Compound, Space group, Case, Method, Remark, Result, observed
Ga2AlB2Sb5, R3m, -, r2SCAN, -, formation energy 0.14 eV per atom, -
La2AgIn3, P3m1, pressure: 3 GPa, MS1, -, volume 26.1 Å³ per atom, -
CsAsTe2, R3m, -, AK13, -, mean electron effective mass 0.23 electron masses, -
Ba4N2FBr, R-3m, -, r2SCAN, doubtful, static dielectric constant 70.3, -
NbOsP, F-43m, -, r2SCAN, -, calculated band gap 0.40 eV, -
YPd2Al3, P6/mmm, with the lattice vectors of YCu2Al3, MGGAC, -, density of states within about 0.2 eV of the Fermi level 0.382 states/eV per atom, -
NbTiSi4, Amm2, -, LAK, -, density of states within about 0.2 eV of the Fermi level 0.394 states/eV per atom, -
alpha-boron, -, uniaxial strain ∥ [11-20]: +1.5%, PET-OMAD-S (machine-learned potential), -, "energy relative to the unstrained cell 2.169 meV/atom; uniaxial stress, positive in tension 6.482 GPa", -
MgZnSSe, P4/mmm, -, WC, -, lowest optical phonon at the zone centre (negative if imaginary) -87.09 cm⁻¹, -
Ra2ZrTiO6, Fm-3m, -, HSE06, doubtful: it includes the strain energy of another functional's geometry, energy of mixing from RaTiO3 and RaZrO3 in the Pm-3m structure -6.928 meV/atom, -
MoSi2-type OsAl2, -, -, HSE06, -, calculated band gap 1.01 eV, -
In2GaAs2P, Cm, -, PET-OMAD-S (machine-learned potential), -, elastic Debye temperature 268.7 K, -
GaAlN2, P4/mmm, -, AM05, -, calculated smallest direct gap 2.271 eV, -
CdZnSi2SbP3, P1, -, r2SCAN+SOC, -, energy of mixing from CdZnSi2P4 and CdZnSi2Sb4 in the I-4 structure 41.97 meV/atom, -
Li3YSc2S3Te3, P31m, -, r2SCAN, -, lowest optical phonon at the zone centre (negative if imaginary) 68.43 cm⁻¹, -
rhombohedral boron nitride, -, under biaxial strain of +1% in the (0001) plane, GFN1-xTB (tight binding), -, lowest optical phonon at the zone centre (negative if imaginary) 645.1 cm⁻¹, -
Ag2In, Pmmn, -, PBEsol, -, volume 18.5 Å³ per atom, -
AgPdP, F-43m, -, SCAN, -, volume 16.6 Å³ per atom, -
Al3Ga2PAs4, Imm2, pressure: 1 GPa, PBEsol, without LO-TO splitting, highest zone-center phonon frequency 421 cm⁻¹, -
ZnCdC2N4, R-3m, superlattice with 1/1 periodicity, r2SCAN, doubtful, hole mass (harmonic mean over directions) 0.708 m_e, -
RuGe2Al6, P-62m, -, PBEsol+DMFT, -, largest lasting moment of a d shell in the paramagnet 0.053 μB; largest instantaneous moment of a d shell 1.341 μB; mass enhancement of the quasiparticles 1.018, -
Mg4HgO5, I4/m, -, LAK, -, calculated band gap 1.45 eV, -
TlCdInI2Br4, C2, -, optB88-vdW, -, calculated band gap 1.75 eV, -
InGa3P3Sb, P3m1, under biaxial strain of +1.6% in the (11-20) plane, LDA, -, volume 23.5 Å³ per atom, -
GaAl2N3, Imm2, -, r2SCAN, -, density 4.272 g/cm³; mean distance to the nearest neighbour 1.897 Å; lattice constant a 3.121 Å; lattice constant b 9.361 Å; lattice constant c 4.409 Å; mean distance from the N site to its 4 nearest neighbours 1.911 Å, -
W5Ru3, Cmmm, -, HSE06, -, lowest optical phonon at the zone centre (negative if imaginary) 102.8 cm⁻¹, -
Ti6AgGe, P-6m2, -, PBEsol, -, volume 16.0 Å³ per atom, -
As2Se3, C2/m, -, evGW0@r2SCAN, -, calculated band gap 1.13 eV, "As2Se3 (amorphous): optical gap 1.8 eV (300 K, optical absorption)"
Fe6IrRh2Au3, C2/m, -, r2SCAN, -, net magnetic moment 1.81 μB per atom, -
TaTi3Sb2P2, P3m1, -, optB86b-vdW, -, calculated band gap 0.00 eV, -
Au4In2SnBi3Sb2, I-42m, -, LDA, -, density of states within about 0.4 eV of the Fermi level 0.439 states/eV per atom, -
KNa4Br5, R-3m, -, r2SCAN+SOC, -, formation energy -1.92 eV per atom, -